DFT results

When NiAu2As2 in P-3m1, #164 is calculated with r²SCAN+rVV10, the net moment is 0.00 μB per atom.

We ran r2SCAN on MoC2 in P321 and found that its net moment is 0.00 μB per atom.

We ran r²SCAN+U on Li4Mn8Fe3AlO16 in Pmmm (remark: the magnetic order is undecided) and found that its net moment is 0.09 μB per atom.

We ran r²SCAN+rVV10 on Sn3NbTe5 in Cmcm, #63 and found that its net moment is 0.00 μB per atom.

We ran r²SCAN+rVV10 on antiperovskite Sr3SnO in Pm-3m and found that its net moment is 0.00 μB per atom.

When MnPdGe2 in C2/m, #12 is calculated with r2SCAN (remark: the magnetic order is undecided), the net moment is 0.81 μB per atom.

We ran r2SCAN on CaCdSe2 in P2/m, #10 and found that its net moment is 0.00 μB per atom.

We ran r2SCAN on CuGe3 in R-3m, #166 and found that its net moment is 0.00 μB per atom.

When BaMgSn2Se6 in P1, #1 is calculated with r2SCAN, the net moment is 0.00 μB per atom.

When tungsten mononitride in P6_3mc, #186 is calculated with r2SCAN, the net moment is 0.00 μB per atom.

When NiSiO4 in P-1, #2 is calculated with r²SCAN+U, the net moment is 0.00 μB per atom.

We ran r²SCAN+D4 on Lu2SiBr2 in P-3m1, #164 and found that its net moment is 0.00 μB per atom.

When ScTa3Fe6Co2 in P3m1, #156 is calculated with r2SCAN, the net moment is 1.31 μB per atom.

We ran r2SCAN on La6Co5GeC5 in Pmmm, #47 and found that its net moment is 0.00 μB per atom.

When ScSn2SbS6 in Pmn2_1, #31 is calculated with HSE06+D3, the net moment is 0.00 μB per atom.

When Mg3VO4 in P63/mmc is calculated with r2SCAN, the net moment is 0.00 μB per atom.

We ran r²SCANh on PdWO4 in Cmmm and found that its net moment is 0.00 μB per atom.

When Cs3Ag3Bi2 in C2/m, #12 is calculated with r2SCAN, the net moment is 0.00 μB per atom.

When YMn2Fe3 in P6mm, #183 is calculated with r2SCAN, the net moment is 0.00 μB per atom.

When Ti6Mn9BeGa2 in C2 is calculated with r2SCAN (remark: the magnetic order is undecided), the net moment is 0.44 μB per atom.

We ran r2SCAN on LuZrMnB6 in Pmma, #51 and found that its net moment is 0.00 μB per atom.

When NiAs-type iron monosulfide is calculated with r²SCAN+rVV10, the net moment is 0.00 μB per atom.

We ran r2SCAN on NdMn2SnSi in I4mm, #107 (remark: 4f moments left out) and found that its net moment is 0.00 μB per atom.

We ran r2SCAN on Ho3Mn3Fe8B4 in P6/mmm (remark: 4f moments left out) and found that its net moment is 1.36 μB per atom.